Computed values

When Eu₂Pd₅AuH (Amm2, no. 38) is calculated with DFT (r2SCAN), the density is 11.33 g/cm³, the energy above competing phases is 31 meV/atom, the cohesive energy is 4.00 eV/atom and the states at Fermi level is 1.06 per eV per atom.
When rubidium(I) oxide (Rb₂O) (P6̄, no. 174) is calculated with DFT (r2SCAN), the density is 4.33 g/cm³, the energy above competing phases is 31 meV/atom and the cohesive energy is 2.47 eV/atom. In the lab, Rb2O (cubic, Fm-3m) shows a density of 4 g/cm³ (298 K) and a cohesive energy of 2.569 eV per atom (0 K).
When Lu3InN4 (Pm-3m) is calculated with DFT (r2SCAN), the density is 10.93 g/cm³, the energy above competing phases is 69 meV/atom and the cohesive energy is 5.82 eV/atom.
When Sm₂Tl (P6₃/mmc, no. 194) is calculated with DFT (PBE), the density is 9.25 g/cm³, the energy above competing phases is 17 meV/atom and the states at Fermi level is 1.26 per eV per atom.
We ran DFT (r2SCAN) on Co₈H (Fm3̄m, no. 225) and found that its density is 8.83 g/cm³, its cohesive energy is 4.42 eV/atom and its states at Fermi level is 0.637 per eV per atom.
We ran DFT (r2SCAN) on CaOsSi (P4/nmm, no. 129) and found that its density is 7.07 g/cm³, its energy above competing phases is -31 meV/atom, its cohesive energy is 5.50 eV/atom and its states at Fermi level is 0.38 per eV per atom.
We ran DFT (r2SCAN) on NaBa₂OsO₆ (Fm3̄m, no. 225) and found that its density is 6.84 g/cm³, its energy above competing phases is -100 meV/atom and its cohesive energy is 5.24 eV/atom.
When CaMnSb₂ (Pnma, no. 62) is calculated with DFT (r2SCAN), the density is 5.36 g/cm³, the energy above competing phases is -19 meV/atom, the cohesive energy is 3.30 eV/atom and the states at Fermi level is 0.02 per eV per atom. Experimentally, it has a density of 5.43 g/cm³ (SrZnSb2 type, single crystal, X-ray density, X-ray diffraction).